Simulation summary

Task: estimate the r²SCAN+rVV10 result for a C atom (in C3H7Cl2Si; bonded to 2 H and 2 C) of reacted Si(nPr)Cl3 (split into C3H7Cl2Si (on O) and Cl (on Si)) on dried amorphous SiO₂ surface with strained, exposed Si and a free OH density of 1.4 nm⁻² (areal coverage of 0.69 per square nanometer) (remark: one small patch, and a learned potential made the glass; the surface is metastable, as it has a lower form; other products may be lower).
Answer: length of the C–H bond 1.09 Å, shortest C–C bond length 1.52 Å, C-C bond length (max) 1.53 Å and vertical offset Δz from the highest non-H atom of the pre-adsorption surface 3.1 Å

Q: What does r²SCAN+rVV10 give for a C atom (bonded to H, O and C, and to O of the surface) of intact adsorbed butanal on hydroxylated (-111) face of monoclinic-phase HfO₂ bearing 2.3 terminal and 2.3 bridging OH groups per square nanometer (areal coverage of 0.76 per square nanometer) (remark: a bond of the surface opens)?
A: The length of the C–H bond is 1.10 Å, the length of the C–O bond is 1.37 Å, the d_C-C is 1.52 Å, the carbon–oxygen bond distance to the surface is 1.46 Å and the vertical offset Δz from the highest non-H atom of the pre-adsorption surface is 0.4 Å.